First-principles data

SiHCl3* → SiCl3* + H* over Ni-terminated δ-Ni2Si(100) (axes b < a < c) in the presence of 13.4 Si per nm², slab area 1.05 × 10⁻¹⁴ cm² per cell
functional: rev-vdW-DF2
remark: the surface itself rearranges
stretched Si-H bond length in the TS geometry (bond breaking): 1.55 angstrom
rigid-slab imaginary frequency at the first-order saddle point, given as a positive number: 86 cm⁻¹
net Bader charge of the adsorbate at the transition state: -0.25 e
E_ZPE(TS) − E_ZPE(IS): -0.05 eV

reaction Rh(EtCp)* → Rh* + (EtCp)* on Rh(100)
functional: harmonic transition-state theory on r2SCAN+rVV10//rev-vdW-DF2
remark: the same calculation in rev-vdW-DF2 missed its lab check on barriers; DFT didn't follow the whole path
log10 k_fwd (s⁻¹) at 200 °C: 3.1
log10 k_fwd (s⁻¹) at 300 °C: 4.7
log10 k_fwd (s⁻¹) at 400 °C: 5.8
base-10 logarithm of the per-site reverse rate constant in s⁻¹ at 300 °C and unit coverages: 1.3